YbH2 (Pnma): theory against experiment

Formation energy
- experiment: -182 kJ/mol, or -0.629 eV/atom (formation enthalpy)
- experiment: -42.1 kcal/mol, or -0.609 eV/atom (formation enthalpy, 298 K)
- calculated, GGA-PBE: -0.568 eV/atom
- calculated, r²SCAN: -0.709 eV/atom